Cd substituting for Al (site 4 of 4) in Al7N2As5 (Cm) (1 in 14) was studied in DFT (LDA), where its calculated energy gap between occupied and unoccupied states equals 0.000 eV.
Within DFT-PBEsol, BaO$_{6}$RhSb (P312) is found to have a calculated energy gap between occupied and unoccupied states of 0.000 eV.
Si substituting for N (next to 3 In and 3 Sc) in YSc2In2N5 (R3m) (5% Si) was studied in DFT-PBEsol, where its calculated energy gap between occupied and unoccupied states equals 0.000 eV.
Within HISS, Ge$_\text{As}$ in AsMgPSn (I2$_{1}$2$_{1}$2$_{1}$) (substituted fraction x = 1/8) is found to have a calculated energy gap between occupied and unoccupied states of 0.854 eV, a M$_{tot}$ per cell of 1 Bohr magnetons and a maximum site-projected spin moment of 0.354 Bohr magnetons.
Within PBEsol+D3(BJ), P$_\text{i}^{0}$ in GaIn$_{2}$P$_{3}$ (P2$_{1}$) (24-atom simulation cell) is found to have a calculated energy gap between occupied and unoccupied states of 0.000 eV.
Within DFT (LDA), Mn substituting for W in WO3 (Pm-3m) (1 in 8) (remark: doubtful: the moment doesn't fit the electron count, so bands are partly filled on this k-mesh) is found to have a calculated energy gap between occupied and unoccupied states of 0.000 eV.
Bi$_\text{Se}$ in Se$_{2}$Zr (C2/m) (substituted fraction x = 1/24) was studied in DFT (LDA), where its calculated energy gap between occupied and unoccupied states equals 0.000 eV.
Within WC, Pt$_\text{Pb}$ in rock salt PbSe (substituted fraction x = 1/16) (remark: doubtful: the moment doesn't fit the electron count, so bands are partly filled on this k-mesh) is found to have a calculated energy gap between occupied and unoccupied states of 0.000 eV.
V$_\text{Ga}^{0}$ (site 7 of 7) in ordered Ga$_{0.875}$Al$_{0.125}$As$_{0.875}$Sb$_{0.125}$ (R3m) (48-atom simulation cell) was studied in hybrid DFT (HSE06), where its calculated energy gap between occupied and unoccupied states equals 0.000 eV, its M$_{tot}$ per cell equals 1 Bohr magnetons and its maximum site-projected spin moment equals 0.126 Bohr magnetons.
Within r²SCAN+rVV10, Ag$_\text{Cd}$ in chalcopyrite As$_{2}$CdGe (substituted fraction x = 1/10) is found to have a calculated energy gap between occupied and unoccupied states of 0.000 eV.
A neutral P vacancy (site 1 of 4) in Nb8As3P5 (Amm2) (32-atom cell) was studied in DFT (r2SCAN), where its calculated energy gap between occupied and unoccupied states equals 0.000 eV.
Rb$_\text{Ba}$ (site 2 of 2) in BaO$_{3}$Ti (C222$_{1}$) (substituted fraction x = 1/6) was studied in hybrid DFT (HSE06), where its calculated energy gap between occupied and unoccupied states equals 1.923 eV, its M$_{tot}$ per cell equals 1 Bohr magnetons and its maximum site-projected spin moment equals 0.492 Bohr magnetons.
Within hybrid DFT (HSE06), Sn$_\text{Ge}^{0}$ (site 1 of 5) in ordered Sn$_{0.3125}$Ge$_{0.3125}$Si$_{0.375}$ (P1) (32-atom simulation cell) is found to have a calculated energy gap between occupied and unoccupied states of 0.144 eV.
Within DFT-PBEsol, N substituting for O in Ag2PdO2 (Immm) (25% N) is found to have a calculated energy gap between occupied and unoccupied states of 0.000 eV.
Within TM, Sn substituting for Al in Ga3AlPAs3 (Pc) (1 in 4) is found to have a calculated energy gap between occupied and unoccupied states of 0.000 eV.
Within hybrid DFT (HSE06), V$_\text{Sb}^{0}$ (site 5 of 7) in ordered In$_{0.25}$Al$_{0.75}$As$_{0.125}$Sb$_{0.875}$ (P3m1) (48-atom simulation cell) is found to have a calculated energy gap between occupied and unoccupied states of 0.000 eV.
Within AM05, the $\mathrm{V_{Ca}}^{×}$ defect in rubidium potassium calcium hydride RbKCaH$_4$ (I4mm) (calculated in a cell of 35 atoms) is found to have a calculated energy gap between occupied and unoccupied states of 0.040 eV.
Within hybrid DFT (HSE06), a neutral Cl vacancy in CoTcCl6 (P-31m) (24-atom cell) is found to have a calculated energy gap between occupied and unoccupied states of 1.096 eV, a M$_{tot}$ per cell of 9 Bohr magnetons and a maximum site-projected spin moment of 2.679 Bohr magnetons.
Within DFT-PBEsol, Hg$_\text{Tl}^{0}$ in F$_{2}$HgTl$_{2}$ (I4/mmm) (25-atom simulation cell) is found to have a calculated energy gap between occupied and unoccupied states of 0.000 eV.
V$_\text{Ge}^{0}$ in spinel Ge$_{2}$N$_{4}$Sn (28-atom simulation cell) was studied in DFT-PBEsol, where its calculated energy gap between occupied and unoccupied states equals 0.000 eV.
Within B3LYP, Hf$_\text{Sc}$ (next to 5 Br and 1 Co) in Br$_{12}$CoSc$_{7}$ (R$\bar{3}$) (x_Hf = 7.14%) is found to have a calculated energy gap between occupied and unoccupied states of 0.821 eV, a M$_{tot}$ per cell of 1 Bohr magnetons and a maximum site-projected spin moment of 0.659 Bohr magnetons.
V$_\text{Cd}^{0}$ in ordered Cd$_{0.5}$Zn$_{0.5}$O (I$\bar{4}$2d) (32-atom simulation cell) was studied in N12-SX, where its calculated energy gap between occupied and unoccupied states equals 0.967 eV, its M$_{tot}$ per cell equals 2 Bohr magnetons and its maximum site-projected spin moment equals 0.409 Bohr magnetons.
Within PBE0-1/3, Mn$_\text{Li}$ in BBaLiO$_{3}$ (P2$_{1}$/c) (substituted fraction x = 1/4) is found to have a calculated energy gap between occupied and unoccupied states of 2.971 eV, a M$_{tot}$ per cell of 4 Bohr magnetons and a maximum site-projected spin moment of 4.091 Bohr magnetons.
Within r²SCAN+D3(BJ), Bi substituting for Se (site 3 of 3) in ZrSe3 (P21/m) (8.33% Bi) is found to have a calculated energy gap between occupied and unoccupied states of 0.000 eV.